Simulation summary

* Ni3Co (space group #166): r²SCAN net moment 0.99 μB per atom [measured: Ni3Co (Fm-3m): saturation moment per atom = 0.9 μB (extrapolated to 0 K and infinite field, magnetic induction)]
* Ba6Ca7H26 (space group C2/m): r²SCAN net moment 0.00 μB per atom
* Mg2SrSb2 (space group #164): r²SCAN net moment 0.00 μB per atom
* C2H7NS (space group #9): r2SCAN+rVV10 net moment 0.00 μB per atom
* YPb3 (space group Pm-3m): r²SCAN net moment 0.00 μB per atom
* Sr2HfRuO6 (space group I4/m): r²SCAN net moment 0.20 μB per atom
* FeGdB4 (space group #55): r²SCAN net moment 0.91 μB per atom
* ScBiSe3 (space group #11): rev-vdW-DF2 net moment 0.00 μB per atom
* AlV (space group #65): PBEsol net moment 0.00 μB per atom
* NbP (space group #187): r²SCAN net moment 0.00 μB per atom
* Bi2Pb5S8 (space group #63): r2SCAN+rVV10 net moment 0.00 μB per atom
* RaGe (space group #63): r²SCAN net moment 0.00 μB per atom